Simulation summary

Q: What does PBEsol give for t-HfO2 (space group P42/nmc) with 6.25% Y on cation sites, 1.56% compensating V_O and 1.56% uncompensated V_O, each per O site (zero stress, one Hf30Y2O62 special quasirandom structure (SQS)) (remark: not checked against measurements; the tetragonal cell is distorted, and is tetragonal only on average; the atoms moved further after the cell was relaxed, which leaves some stress)?
A: The orientationally averaged ε∞ is 5.27.

Q: What does LDA give for Hf0.5Zr0.5O2:Y,Ga (P21/c monoclinic), Y on 3.12% and Ga on 3.12% of cation sites, compensating vacancies on 1.56% of O sites (zero stress, one Hf15Zr15YGaO63 special quasirandom structure (SQS)) (remark: not checked against measurements)?
A: The orientationally averaged ε∞ is 5.07.

Q: What does PBEsol give for yttrium and niobium co-doped ZrO2, monoclinic P21/c polymorph, 12.5% and 12.5% of cation sites respectively (zero stress, one Zr24Y4Nb4O64 special quasirandom structure (SQS)) (remark: not checked against measurements)?
A: The orientationally averaged ε∞ is 5.40.

Q: What does HSE06 give for cerium-doped tetragonal ZrO2 (P42/nmc) at 6.25% cation substitution, dopants stacked in consecutive adjacent cation planes normal to the polar structure's b axis (no applied stress or strain, modeled with a Zr30Ce2O64 cell) (remark: not checked against measurements)?
A: The orientationally averaged ε∞ is 4.80.

Q: What does PBEsol give for tetragonal (P42/nmc) Hf0.5Zr0.5O2 doped with 6.25 at.% Ge (cation basis) (epitaxially strained to the (001) plane of the polar phase at +2% biaxial strain, in its own lowest-energy orientation, single Hf15Zr15Ge2O64 SQS) (remark: not checked against measurements; the tetragonal cell is distorted, and is tetragonal only on average)?
A: The orientationally averaged ε∞ is 5.12.

Q: What does r2SCAN give for monoclinic P21/c Hf0.5Zr0.5O2 doped with 6.25% C on the cation sites (zero stress, one Hf15Zr15C2O64 special quasirandom structure (SQS)) (remark: not checked against measurements)?
A: The orientationally averaged ε∞ is 4.54.

Task: estimate the r2SCAN result for ZrO2, tetragonal, S.G. P42/nmc (lattice-matched to the polar phase's (101) plane under -3% biaxial strain, in its own preferred orientation by energy) (remark: not checked against measurements).
Answer: orientationally averaged ε∞ 5.05

Q: What does HSE06 give for monoclinic (P21/c) Hf0.5Zr0.5O2 with Fe on 6.25% of the cation sites and compensating vacancies on 1.56% of the O sites (stress-free, one quasi-random Hf15Zr15Fe2O63 cell) (remark: not checked against measurements)?
A: The orientationally averaged ε∞ is 4.42.